BaPtAs2 (Cm) / r²SCAN+rVV10 / average net Bader charge per Ba atom 1.33 e / average net Bader charge per Pt atom -0.62 e / average net Bader charge per As atom -0.36 e
CsBiMn2I8 (R-3) / r²SCAN+U+rVV10 / average net Bader charge per Cs atom 0.86 e / average net Bader charge per Bi atom 1.22 e / average net Bader charge per Mn atom 1.15 e / average net Bader charge per I atom -0.55 e
YPd4Au2 (I4/mmm) / DFT-r2SCAN / average net Bader charge per Y atom 1.87 e / average net Bader charge per Pd atom -0.33 e / average net Bader charge per Au atom -0.27 e
Sr4N2S (Cmcm) / DFT-r2SCAN / average net Bader charge per Sr atom 1.39 e / average net Bader charge per N atom -2.01 e / average net Bader charge per S atom -1.55 e
Y2Nb4Al3N3 (C2/c) / DFT-r2SCAN / average net Bader charge per Y atom 1.64 e / average net Bader charge per Nb atom 0.95 e / average net Bader charge per Al atom -0.59 e / average net Bader charge per N atom -1.77 e
GdPoCl (P4/nmm) / r²SCAN+rVV10 / average net Bader charge per Gd atom 1.82 e / average net Bader charge per Po atom -1.03 e / average net Bader charge per Cl atom -0.79 e
KFe3Cl8 (C2/m) / r²SCAN+U+rVV10 / average net Bader charge per K atom 0.89 e / average net Bader charge per Fe atom 1.46 e / average net Bader charge per Cl atom -0.66 e
Y3Rh4B4C3 (I4/mmm) / DFT-r2SCAN / average net Bader charge per Y atom 1.91 e / average net Bader charge per Rh atom -0.47 e / average net Bader charge per B atom 0.77 e / average net Bader charge per C atom -2.31 e
La4O3N (Pm-3m) / DFT-r2SCAN / average net Bader charge per La atom 1.58 e / average net Bader charge per O atom -1.48 e / average net Bader charge per N atom -1.88 e
FePd2F8 (C2/m) / r²SCAN+U / average net Bader charge per Fe atom 2.16 e / average net Bader charge per Pd atom 1.44 e / average net Bader charge per F atom -0.63 e
Ca3Zn3Ga8 (Immm) / DFT-r2SCAN / average net Bader charge per Ca atom 1.34 e / average net Bader charge per Zn atom -0.14 e / average net Bader charge per Ga atom -0.45 e
CaLaY2Fe (P4/mmm) / DFT-r2SCAN / average net Bader charge per Ca atom 1.03 e / average net Bader charge per La atom 0.54 e / average net Bader charge per Y atom 0.56 e / average net Bader charge per Fe atom -2.70 e
Ce3Al4Si6 (P-3m1) / DFT-r2SCAN / average net Bader charge per Ce atom 1.39 e / average net Bader charge per Al atom 1.81 e / average net Bader charge per Si atom -1.90 e
ordered TlI0.5Br1.5 (Ibam) / r²SCAN+rVV10 / average net Bader charge per Tl atom 0.69 e / average net Bader charge per I atom 0.15 e / average net Bader charge per Br atom -0.51 e
Ag2MnInSe4 (I-4) / r²SCAN+rVV10 / average net Bader charge per Ag atom 0.35 e / average net Bader charge per Mn atom 1.12 e / average net Bader charge per In atom 1.13 e / average net Bader charge per Se atom -0.74 e
ZrP2Se (Pm) / r²SCAN+rVV10 / average net Bader charge per Zr atom 1.81 e / average net Bader charge per P atom -0.38 e / average net Bader charge per Se atom -1.06 e